Computed values

| crystal | space group | system | method | refractive index at 589 nm including excitonic effects | experiment |
|---|---|---|---|---|---|
| BN | Fmm2 | - | G0W0+BSE | 2.024 | BN (4-coordinated): refractive index = 2.117 (at 589 nm) |
| rhombohedral Ga2O3 | R-3 | - | HSE06+BSE | 2.016 | Ga2O3 (β, C2/m): refractive index = 1.95 (at 800 nm, approximate, anisotropy very small) |
| triclinic F5InSr | P-1 | - | G0W0+BSE | 1.451 | - |
| rhombohedral Ga3O7P | R3m | - | HSE06+BSE | 1.812 | - |
| rhombohedral AlBN2 | R3m | - | HSE06+BSE | 2.236 | - |
| orthorhombic Al2GaN4Sc | Cmmm | +1% equibiaxial strain in (100) | HSE06+BSE | 2.603 | - |
| monoclinic I4K2NaRb | P2/m | - | G0W0+BSE | 1.785 | - |
| Na2SrS2 | P-3m1 | on the lattice of Na2BaS2 | HSE06+BSE | 2.327 | - |
| orthorhombic Al3Ga2N5 | Imm2 | - | HSE06+BSE | 2.305 | - |
| tetragonal HfO2 | P4_2/nmc | - | HSE06+BSE | 2.296 | HfO2 (phase not stated): refractive index = 2.08 (at 600 nm, 298 K) |
| monoclinic Ge2LuO7Y | C2 | - | HSE06+BSE | 1.916 | - |
| monoclinic Al4O7Sr | C2/c | +2% equibiaxial strain in (001) | HSE06+BSE | 1.717 | unstrained Al4O7Sr (C2/c): refractive index = 1.623 (at 589 nm, middle principal value) |